Calculated properties

reaction Mo(CH2CHCH2)Cp(CO)2* → MoCp(CO)2* + CH2CHCH2* on Mo(110) precovered with 1.1 (Cp) per nm², simulation cell of 1.75 nm² in the surface plane / optB88-vdW//rev-vdW-DF2 (remark: the same calculation in rev-vdW-DF2 missed its lab check on clean surfaces' barriers; the saddle has no imaginary mode on a rigid slab) / E_TS relative to the gas-phase reactant: -4.79 eV
the reaction Ru(PhEt)(chd)* → Ru(cyclo[CH2CHCHCHCHCH])(PhEt)* + H* on Ru(0001) precovered with 0.6 PhEt per nm², 1.59 nm² cell, PhEt: ethylbenzene, chd: 1,3-cyclohexadiene / optB88-vdW//rev-vdW-DF2 (remark: the same calculation in rev-vdW-DF2 missed its lab check on clean surfaces' barriers; any barrier to entering the layer is left out) / E_TS relative to the gas-phase reactant: -0.72 eV
dissociation of adsorbed SiCl2I2 into adsorbed SiClI2 and an adsorbed Cl atom on Si-terminated MnP-type RhSi(011) (axes b < a < c) / RPBE//rev-vdW-DF2 (remark: a reactant or product has no intact minimum; further bonds break past the saddle) / E_TS relative to the gas-phase reactant: 0.59 eV
reaction CO* → C* + O* on Al-terminated θ-CuAl2(001) precovered with 10.9 O per nm², simulation cell of 1.46 nm² in the surface plane / optB88-vdW//rev-vdW-DF2 (remark: the same calculation in rev-vdW-DF2 missed its lab check on clean surfaces' barriers; the layer has a lower arrangement that the search missed; the saddle has no imaginary mode on a rigid slab; the surface itself rearranges; the layer rearranges into a higher form than its reference, and a lower one may exist; may include a further rebuilding of the surface; any barrier to entering the layer is left out; the saddle is mainly another motion than the bond's breaking) / E_TS relative to the gas-phase reactant: -0.56 eV
elementary reaction Ir(acac)3(ads) → Ir(CH3C(O)CC(CH3)O)(acac)2(ads) + H(ads) on the Ir(111) surface, acac: acetylacetonate / RPBE//rev-vdW-DF2 / E_TS relative to the gas-phase reactant: 2.08 eV
the reaction Al(acac)(CH3)2* → Al(CH3)2* + acac* on Rh(111), acac: acetylacetonate / RPBE//rev-vdW-DF2 / E_TS relative to the gas-phase reactant: 1.38 eV
the reaction CH2NH* → CHNH* + H* on Si-terminated TaSi2(10-12) / optB88-vdW//rev-vdW-DF2 (remark: the same calculation in rev-vdW-DF2 missed its lab check) / E_TS relative to the gas-phase reactant: -1.10 eV
formation of Al* and I* from AlI* on an Al3Ta(110) slab with Al termination / r2SCAN+rVV10//rev-vdW-DF2 (remark: the same calculation in rev-vdW-DF2 missed its lab check; the saddle has no imaginary mode on a rigid slab) / E_TS relative to the gas-phase reactant: -1.92 eV